Computed values

compound & case & method & ZPE correction to the activation energy from the adsorbed state [eV] & zero-point energy difference, transition state minus isolated reactants [eV] & change in zero-point energy upon adsorption, before reaction [eV] & ZPE(separated products) − ZPE(separated reactants) [eV] \\
\hline
Si(110), with one H on each top Si atom & etch step (*Si)(*SiH)2SiH + MeOH(g) → (*Si)(*SiH)2Si(OCH3) + H2(g) (MeOH replacing H), 1.25 nm² cell & r2SCAN+rVV10 & -0.11 & -0.09 & 0.03 & -0.19 \\